MnTi4S8 (P-3m1)
functional: DFT-HSE06
calculated direct gap E_g^dir: 0.93 eV

LiTlNpF6 (P-31c)
functional: r2SCAN+U
magnetisation μ_0M: 0.21 T